| Formula | Symmetry | System | Functional | Remark | Initial-state shift in O 1s core-electron binding energy (ΔCEBE) from its perfect-crystal value, for a single atom 2.9 Å from the defect center [eV] | Initial-state shift in Si 2p core-electron binding energy (ΔCEBE) from its perfect-crystal value, for a single atom 3.2 Å from the defect center [eV] | Initial-state ΔEB(Si 2p), defective minus perfect crystal, for a single atom 3.6 Å from the defect centre (lower signed value of 2 site types there) [eV] | Initial-state ΔEB(Si 2p) w.r.t. perfect crystal (one atom at r = 3.6 Å from defect center, higher-valued of 2 site types at this r) [eV] | Initial-state ΔEB(Si 2p), defective minus perfect crystal, for a single atom 3.9 Å from the defect centre (lower signed value of 2 site types there) [eV] | Initial-state ΔEB(Si 2p) w.r.t. perfect crystal (one atom at r = 3.9 Å from defect center, higher-valued of 2 site types at this r) [eV] |
|---|---|---|---|---|---|---|---|---|---|---|
| α-quartz SiO2 | P3221 | As on Si's site next to B on Si's site, charge 0 | r2SCAN | such values missed their lab check | 1.29 | -0.28 | -0.30 | 0.41 | -0.30 | 0.49 |